Within r2SCAN+rVV10, the reaction Hf(NMe2)4 → C8H23HfN4* + H* (by C-H scission; Hf(NMe2)4 = tetrakis(dimethylamido)hafnium) at a full inhibitor layer of 2,2,6,6-tetramethyl-3,5-heptanedione (enol) (bound by Hthd → C11H19O2* + ½ H2; 1.9 per nm²) on clean Ru(0001) surface (1.57 nm² surface unit cell) is found to have a Bader partial charge on the reacting Ru atom in the transition-state structure of 0.03 e, a Bader partial charge on the reacting C atom in the transition-state structure of 0.59 e and a Bader partial charge on the reacting H atom in the transition-state structure of -0.18 e.